crystal & symmetry & theory & Li-site Vzz [×10²¹ V/m²] & Li quadrupolar asymmetry parameter ηQ & size of the Li NMR quadrupolar coupling CQ [MHz] & highest NQR transition frequency for Li [MHz] & La-site Vzz [×10²¹ V/m²] & La quadrupolar asymmetry parameter ηQ \\
\hline
monoclinic LiLaO2 & P21/c, monoclinic & r2SCAN & -0.106 & 0.68 & 0.102 & 0.055 & 7.41 & 0.94 \\